Computed values

| crystal | space group | case | method | remark | formation energy [eV] |
|---|---|---|---|---|---|
| 3R-CuInO₂ | - | neutral In interstitial, 28-atom host supercell, chemical potentials taken from the elemental phases | PBE+D3 | doubtful: it includes the strain energy of another functional's geometry | 2.1 |
| Pb2SSe | R-3m | neutral Pb interstitial, 28-atom cell, from the pure elements | r2SCAN | - | 2.7 |
| ordered SnS₁.₅Te₀.₅ | #156 | neutral Sn antisite on the S site (site 2 of 3), 24-atom host supercell, chemical potentials taken from the elemental phases | PET-OMAD-S (machine-learned potential) | doubtful: it includes the strain energy of another functional's geometry | 0.9 |
| WAl4 | P1 | neutral W-on-Al antisite (site 6 of 7), 30-atom cell, W-rich | PBEsol | doubtful: it relaxed to a cell whose proportions differ from the given one's by over 8% | 0.9 |